According to PBE0-D3(BJ)//ωB97X-D3(BJ), the gas-phase dissociative ionization e⁻ + CuCp(N2) → Cu(N2) + Cp⁺ + 2 e⁻ (remark: not checked against measurements; a ligand is only loosely held, with no true bond) has a thermochemical threshold energy at 0 K of 11.55 eV.
According to ωB97M-V//ωB97X-D3(BJ), the gas-phase dissociative electron attachment e⁻ + SiBr(NMe2)3 → SiBr(NMe2)2⁻ + NMe2 (remark: not checked against measurements) has a thermochemical threshold energy at 0 K of 2.34 eV.
At the r2SCAN-D4//ωB97X-D3(BJ) level, the gas-phase ion-pair formation e⁻ + SiCl3(OiPr) → SiCl2(OiPr)⁺ + Cl⁻ + e⁻ (remark: not checked against measurements) shows a thermochemical threshold energy at 0 K of 8.27 eV.
At the PBE0-D3(BJ)//ωB97X-D3(BJ) level, electron-impact dissociative attachment of HOBr gas forming BrO and H⁻ (remark: not checked against measurements) shows a thermochemical threshold energy at 0 K of 3.35 eV.
According to CCSD(T)//ωB97X-D3(BJ), electron-impact dissociative attachment of RuOI₂ gas forming RuI₂ and O⁻ (remark: not checked against measurements; some of this molecule's thresholds have a large triples correction; a ground state's spin is unsure) has a thermochemical threshold energy at 0 K of 3.25 eV.
At the PBE0-D3(BJ)//ωB97X-D3(BJ) level, the gas-phase dissociative electron attachment e⁻ + CHClI → CClI + H⁻ (remark: not checked against measurements) shows a thermochemical threshold energy at 0 K of 3.29 eV.
According to r2SCAN-D4//ωB97X-D3(BJ), the gas-phase dissociative ionization e⁻ + Ge(hmds) → Ge + hmds⁺ (rearranged) + 2 e⁻ (hmds: bis(trimethylsilyl)amido) (remark: not checked against measurements; an atom's spin-orbit lowering may be too small) has a thermochemical threshold energy at 0 K of 9.45 eV.
According to PBE0-D3(BJ)//ωB97X-D3(BJ), the reaction Ru(CO)₂(PH₃)(g) + e⁻ → Ru(CO)₂⁺(g) + PH₃(g) + 2e⁻ (remark: not checked against measurements) has a thermochemical threshold energy at 0 K of 8.90 eV.
At the r2SCAN-D4//ωB97X-D3(BJ) level, the F-loss channel forming C₂H₃⁻ in DEA to gaseous C₂H₃F (parent molecule: fluoroethylene) (remark: not checked against measurements) shows a thermochemical threshold energy at 0 K of 4.72 eV.
At the B2GP-PLYP-D3(BJ)//ωB97X-D3(BJ) level, the gas-phase ion-pair dissociation e⁻ + AlCl(NiPr₂) → Al(NiPr₂)⁺ + Cl⁻ + e⁻ (remark: not checked against measurements) shows a thermochemical threshold energy at 0 K of 7.18 eV.
According to r2SCAN-D4//ωB97X-D3(BJ), the reaction GaI₃(g) + e⁻ → GaI₂⁺(g) + I(g) + 2e⁻ (remark: not checked against measurements) has a thermochemical threshold energy at 0 K of 10.23 eV.
At the PBE0-D3(BJ)//ωB97X-D3(BJ) level, the reaction RuH(PF₃)₃(g) + e⁻ → RuH(PF₃)₂⁺(g) + PF₃(g) + 2e⁻ (remark: not checked against measurements) shows a thermochemical threshold energy at 0 K of 8.88 eV.
According to CCSD(T)//ωB97X-D3(BJ), the gas-phase dissociative electron attachment e⁻ + AlMe2Ph → AlMe2 + Ph⁻ (remark: not checked against measurements) has a thermochemical threshold energy at 0 K of 2.97 eV.
According to ωB97M-V//ωB97X-D3(BJ), the gas-phase ion-pair formation e⁻ + AlH(OtBu) → AlH⁻ + OtBu⁺ (rearranged) + e⁻ (remark: not checked against measurements) has a thermochemical threshold energy at 0 K of 9.11 eV.
According to B2GP-PLYP-D3(BJ)//ωB97X-D3(BJ), electron-impact ion-pair formation from gas-phase MnBr(CO) producing MnBr⁻ and CO⁺ (remark: not checked against measurements; spin-contaminated) has a thermochemical threshold energy at 0 K of 12.88 eV.
According to PBE0-D3(BJ)//ωB97X-D3(BJ), the gas-phase DEA channel InH(NH₃) + e⁻ → InH⁻ + NH₃ (remark: not checked against measurements) has a thermochemical threshold energy at 0 K of 0.02 eV.
At the B2GP-PLYP-D3(BJ)//ωB97X-D3(BJ) level, the gas-phase ion-pair dissociation e⁻ + VO₂F → VOF⁺ + O⁻ + e⁻ (remark: not checked against measurements) shows a thermochemical threshold energy at 0 K of 13.39 eV.
At the PBE0-D3(BJ)//ωB97X-D3(BJ) level, the gas-phase dissociative ionization e⁻ + ZnCl(hfac) → Zn(hfac) + Cl⁺ + 2 e⁻ (hfac: hexafluoroacetylacetonato) (remark: not checked against measurements) shows a thermochemical threshold energy at 0 K of 17.36 eV.
At the PBE0-D3(BJ)//ωB97X-D3(BJ) level, the gas-phase ion-pair formation e⁻ + Cu(hfac)(vtms) → Cu(hfac)⁻ + SiMe3(vinyl)⁺ + e⁻ (hfac: hexafluoroacetylacetonato, vtms: vinyltrimethylsilane) (remark: not checked against measurements) shows a thermochemical threshold energy at 0 K of 9.24 eV.
According to B2GP-PLYP-D3(BJ)//ωB97X-D3(BJ), the ionizing electron–AuCl(PF₃) collision producing AuCl + PF₃⁺ + 2e in the gas phase (remark: not checked against measurements) has a thermochemical threshold energy at 0 K of 13.72 eV.
At the B2GP-PLYP-D3(BJ)//ωB97X-D3(BJ) level, the gas-phase dissociative ionization e⁻ + 4-FC6H4NH2 → C6H6N (SMILES Nc1cc[c]cc1) + F⁺ + 2 e⁻ (parent molecule: 4-fluoroaniline) (remark: this method's mean absolute error is over its lab check's limit) shows a thermochemical threshold energy at 0 K of 22.77 eV.
At the B2GP-PLYP-D3(BJ)//ωB97X-D3(BJ) level, the gas-phase reaction e + MoCl₅(OH) → MoCl₄(OH) + Cl⁺ + 2e (remark: not checked against measurements) shows a thermochemical threshold energy at 0 K of 14.46 eV.
At the B2GP-PLYP-D3(BJ)//ωB97X-D3(BJ) level, loss of a neutral Fe atom on electron ionization of gaseous Fe(PF₃) to leave PF₃⁺ and 2 free electrons (remark: not checked against measurements; a ground state's spin is unsure) shows a thermochemical threshold energy at 0 K of 11.34 eV.
According to CCSD(T)//ωB97X-D3(BJ), the gas-phase ion-pair formation e⁻ + SnMe(NH2) → Sn(NH2)⁺ + CH3⁻ + e⁻ (remark: not checked against measurements) has a thermochemical threshold energy at 0 K of 9.02 eV.
At the B2GP-PLYP-D3(BJ)//ωB97X-D3(BJ) level, the gas-phase dissociative ionization e⁻ + Ni(MeCp)(allyl) → Ni(allyl)⁺ + MeCp + 2 e⁻ (remark: not checked against measurements) shows a thermochemical threshold energy at 0 K of 10.59 eV.
According to PBE0-D3(BJ)//ωB97X-D3(BJ), the gas-phase ion-pair formation e⁻ + Hf(NMe2)(OH)3 → Hf(NMe2)(OH)2⁺ + OH⁻ + e⁻ (remark: not checked against measurements) has a thermochemical threshold energy at 0 K of 9.84 eV.
According to B2GP-PLYP-D3(BJ)//ωB97X-D3(BJ), the reaction WOCl₄(C₂H₄)(g) + e⁻ → WCl₄(C₂H₄)⁺(g) + O(g) + 2e⁻ (remark: not checked against measurements) has a thermochemical threshold energy at 0 K of 13.96 eV.
According to r2SCAN-D4//ωB97X-D3(BJ), the gas-phase dissociative electron attachment e⁻ + AlH(OSiMe3) → AlH + OSiMe3⁻ (remark: not checked against measurements) has a thermochemical threshold energy at 0 K of 1.66 eV.
According to PBE0-D3(BJ)//ωB97X-D3(BJ), the gas-phase ion-pair formation e⁻ + TaCl4(StBu) → TaCl4⁻ + StBu⁺ (rearranged) + e⁻ (remark: not checked against measurements; a ground state's spin is unsure) has a thermochemical threshold energy at 0 K of 7.25 eV.
According to PBE0-D3(BJ)//ωB97X-D3(BJ), the gas-phase dissociative electron attachment e⁻ + SnMe3I → SnMe2I⁻ + CH3 (remark: not checked against measurements) has a thermochemical threshold energy at 0 K of 0.45 eV.
At the ωB97M-V//ωB97X-D3(BJ) level, the gas-phase dissociative ionization e⁻ + BHF2 → BHF⁺ + F + 2 e⁻ (remark: not checked against measurements) shows a thermochemical threshold energy at 0 K of 15.27 eV.
At the ωB97M-V//ωB97X-D3(BJ) level, the reaction TeI₃(g) + e⁻ → TeI₂⁺(g) + I(g) + 2e⁻ (remark: not checked against measurements) shows a thermochemical threshold energy at 0 K of 8.66 eV.